Computed values

Formula  Space group  Theory  Result
(213̄2) Co₄MnTh surface  P6̄m2, #187  DFT (r2SCAN)  surface energy 2.0 J/m2
TbBr  R-3m  optB86b-vdW  energy of formation -1.2 eV/atom